DFT results

Within LDA, B on the Ge site (BGe) (site 1 of 2) in monoclinic GeSi2N4 (Pm) (1 in 4) (remark: doubtful: it includes the strain energy of another functional's geometry) is found to have a ΔE_sub of 0.3 eV.
Bi on the W site (BiW) (next to 6 Se) in trigonal ordered W0.5Mo0.5S0.75Se1.25 (P3m1) (1 in 6) was studied in revPBE (remark: doubtful: it includes the strain energy of another functional's geometry), where its ΔE_sub equals 4.8 eV.
Sb on the Ge site (SbGe) (next to 4 Ge) in rhombohedral ordered Ge0.75Si0.25 (R3m) (1 in 48) was studied in LDA (remark: doubtful: it includes the strain energy of another functional's geometry), where its ΔE_sub equals 0.8 eV.
N on the C site (NC) in tetragonal ordered Si1.5Ge0.5C (I-4m2) (1 in 10) was studied in LDA (remark: doubtful: it includes the strain energy of another functional's geometry), where its ΔE_sub equals -0.8 eV.
Cl on the S site (ClS) (next to 3 Mo) in hexagonal TiMoS4 (P-6m2) (1 in 16) was studied in r2SCAN+D3(BJ), where its ΔE_sub equals 0.6 eV.
Sb on the Se site (SbSe) (site 1 of 3) in monoclinic ordered HfS0.5Se1.5 (Pm) (1 in 12) was studied in PET-OMat-S+D3(BJ) (machine-learned potential), where its ΔE_sub equals 2.6 eV.
Cl on the O site (ClO) (next to 4 La) in pyrochlore La2Zr2O7 (1 in 28) was studied in GGA-PBE, where its ΔE_sub equals 6.3 eV.
Within GGA-PBE, Ga on the Co site (GaCo) in rhombohedral CoNiSi4 (R-3m) (1 in 4) (remark: doubtful: it includes the strain energy of another functional's geometry) is found to have a ΔE_sub of 3.5 eV.
P on the Te site (PTe) (site 1 of 2) in a sheet of GeSb2Se2Te2 (1 in 8) was studied in SevenNet-0 (machine-learned potential) (remark: doubtful: it includes the strain energy of another functional's geometry), where its ΔE_sub equals 0.7 eV.
As on the S site (AsS) in galena (PbS) (1 in 16) was studied in r²SCAN, where its ΔE_sub equals 1.8 eV.
Within PET-OMat-S (machine-learned potential), Bi on the Nb site (BiNb) in trigonal ordered Ta0.5Nb0.5C (P-3m1) (1 in 8) is found to have a ΔE_sub of 6.3 eV.
Si on the Sb site (SiSb) in trigonal ordered GaAs0.5Sb0.5 (P3m1) (1 in 9) was studied in r²SCAN, where its ΔE_sub equals 0.6 eV.
Sn on the In site (SnIn) in rhombohedral InGaS3 (R32) (1 in 6) was studied in PW91 (remark: doubtful: it includes the strain energy of another functional's geometry), where its ΔE_sub equals 0.8 eV.
S on the N site (SN) (next to 1 Nb and 5 Zr) in orthorhombic Zr3NbN4 (Cmmm) (1 in 16) was studied in GGA-PBEsol, where its ΔE_sub equals 2.4 eV.
P on the Se site (PSe) (next to 3 Mo) in hexagonal ordered W0.5Mo0.5Se2 (P-6m2) (under -1.6% of biaxial strain in the (0001) plane, 1 in 16) was studied in LDA (remark: doubtful: it includes the strain energy of another functional's geometry), where its ΔE_sub equals 1.2 eV.
Within r²SCAN, In substituting for Sn in chalcopyrite ZnSnP2 (I-42d) (1 in 8) is found to have a ΔE_sub of 0.3 eV.
Within PET-OMat-S (machine-learned potential), Ge on the Si site (GeSi) in B20 CoSi (P213) (1 in 16) is found to have a ΔE_sub of 1.0 eV.
As on the Te site (AsTe) in rhombohedral ordered CdSe0.5Te0.5 (R3m) (1 in 7) was studied in PET-OMAD-S+D3(BJ) (machine-learned potential), where its ΔE_sub equals 1.2 eV.
Within MACE-MPA-0 (machine-learned potential), In on the Mg site (InMg) in tetragonal MgMnTe2 (P-4m2) (1 in 8) is found to have a ΔE_sub of 1.2 eV.
P substituting for Ge (site 1 of 5) in Ge5Si9 (R3m) (1 in 15) was studied in LDA (remark: doubtful: it includes the strain energy of another functional's geometry), where its ΔE_sub equals 0.3 eV.
Within SevenNet-l3i5 (machine-learned potential), P substituting for C in TiHfCN (R3m) (1 in 7) is found to have a ΔE_sub of 0.7 eV.
Fe on the W site (FeW) in tetragonal TiWAl6 (P4/mmm) (1 in 4) was studied in GGA-PBEsol, where its ΔE_sub equals -0.3 eV.
Ge substituting for V in BVS4 (I-4) (1 in 5) was studied in GGA-PBEsol, where its ΔE_sub equals 1.4 eV.
C on the N site (CN) (site 2 of 4) in monoclinic ordered Ge1.5Si1.5N4 (C2) (1 in 16) was studied in GGA-PBE (remark: doubtful: it includes the strain energy of another functional's geometry), where its ΔE_sub equals 2.5 eV.
Mo on the In site (MoIn) in corundum-type In2O3 (1 in 12) was studied in RPBE (remark: doubtful: it includes the strain energy of another functional's geometry), where its ΔE_sub equals 0.4 eV.
Within rev-vdW-DF2, I on the S site (IS) in hexagonal MoTaS2Se2 (P-6m2) (1 in 8) (remark: doubtful: it includes the strain energy of another functional's geometry) is found to have a ΔE_sub of 0.6 eV.
Within GGA-PBE, N on the O site (NO) in hafnon (HfSiO4) (1 in 24) is found to have a ΔE_sub of 5.3 eV.
N on the Ge site (NGe) in monoclinic ordered Ge0.125Si0.875 (Pm) (1 in 4) was studied in PET-OMAD-S (machine-learned potential), where its ΔE_sub equals 0.5 eV.
Within GGA-PBE, Sc substituting for Sn in SnSi4C5 (P3m1) (1 in 4) (remark: doubtful: it includes the strain energy of another functional's geometry) is found to have a ΔE_sub of -1.4 eV.
Ti on the Ta site (TiTa) in orthorhombic Ta2O5 (Cmmm) (1 in 8) was studied in GGA-PBEsol, where its ΔE_sub equals 1.8 eV.
Within revPBE, Zn on the Ga site (ZnGa) (6-fold site) in alpha-Ga4GeO8 (1 in 8) (remark: doubtful: it includes the strain energy of another functional's geometry) is found to have a ΔE_sub of 2.6 eV.
O on the F site (OF) in LiF (1 in 27) was studied in vdW-DF2, where its ΔE_sub equals 4.5 eV.